{"compound": "InGaZnO4 in the amorphous state", "system": "O atom (bonded to 1 Ga and 3 Zn; 2.77 Å from the defect) at an O vacancy holding one H (charge +1; as H on metal; the missing O was bonded to 3 In and 1 Zn; nearest metals Zn at 1.9 Å, In at 2.0 Å, In at 2.4 Å, In at 2.4 Å and Ga at 3.5 Å)", "method": "LAK on r²SCAN geometries", "remark": "such values missed their lab check; a learned potential made the glass", "¹⁷O quadrupolar coupling constant C_Q [MHz]": -3.20}